Q: What does HSE06 on r²SCAN geometries give for an O atom (bonded to 2 In and 2 Zn; to 2 In and 1 Zn without the defect; 3.38 Å from the defect) at an O vacancy (charge +2; the missing O was bonded to 1 In, 1 Ga and 2 Zn; nearest metals Ga at 2.2 Å, In at 2.4 Å, Zn at 2.7 Å, Zn at 2.9 Å and Ga at 3.3 Å) in InGaZnO₄ (amorphous, quench rate = 270 K/ps) (remark: such values missed their lab check; a learned potential made the glass)?
A: The ¹⁷O quadrupole coupling C_Q (eQV_zz/h) is 3.41 MHz.